{"compound": "SrLa4Al4TiO15", "space_group": "Pmma", "method": "HSE06", "computed band gap with spin-orbit coupling [eV]": 3.74}